We ran r2SCAN on a Zn atom (bonded to 4 O and 1 H; to 4 O without the defect; 1.99 Å from the defect) at interstitial H (charge -1; as H on metal; nearest metals In at 1.8 Å, Zn at 2.0 Å, Zn at 2.5 Å, Ga at 3.2 Å and Zn at 3.2 Å) in InGaZnO4 (amorphous, quench rate = 270 K/ps) (remark: not checked against measurements; a learned potential made the glass; usually not the lowest form at this charge; includes a lasting rearrangement of the glass; without the cell's charged background, about 0.2 eV higher per unit of positive charge; with the core hole its sign may differ) and found that its initial-state Zn 1s binding-energy shift (relative to its element's mean in the defect-free film) is -0.06 eV and its initial-state Zn 1s binding-energy shift (relative to the same atom without the defect) is -0.04 eV.